First-principles data

We ran r2SCAN ΔSCF on r2SCAN+rVV10 geometries on a surface Ti atom (bonded to 8 Si, and to N of the adsorbate; level with the adsorbate-free surface's top heavy atom) beside intact adsorbed pyrrole on bare C54-TiSi2(001) (coverage 0.64 per nm²) (remark: its lab check passed, but had no case like this; the thin slab distorts; the surface is metastable, as it has a lower form; its calibration, in a metal, may not carry over) and found that its Ti 2p3/2 binding energy (referenced to the Fermi level, calibrated to one measured line) is 453.91 eV.
When a Ti atom (bonded to 5 N at 2.05 to 2.13 Å; 2.2 Å from the defect's centre; 2.0 Å into the electrode from the electrode's outer plane) at an N vacancy (4.3 Å into the electrode from the electrode's outer plane) in a stack of amorphous HfO2 between TiN(001) electrodes with 5.2 more O per nm² is calculated with PBEsol ΔSCF on r2SCAN geometries (remark: atoms' shifts narrowly missed their lab check; one small model of the interface; the stack has a lower, rebuilt form; includes a wider rearrangement of the stack), the Ti 2p3/2 binding energy relative to the Fermi level, calibrated to one measured line is 455.25 eV, the Ti 2p XPS peak shift on the binding-energy scale, measured from the mean position inside the defect-free electrode is -0.25 eV, the Ti 2p core-level shift in the initial-state approximation, relative to the average for atoms inside the electrode in the absence of the defect is -0.23 eV and the final-state shift ΔE_final(Ti 2p) from the defect-free electrode-interior average is -0.02 eV.